Simulation summary

cesium silver tantalum telluride Cs$_2$AgTaTe$_4$ in P$\bar{1}$, temperature: 300 by r2SCAN+rVV10 → lattice thermal conductivity κ$_L$ in the c direction at 300 K from the phonon BTE with the r2SCAN functional 0.27 W/m·K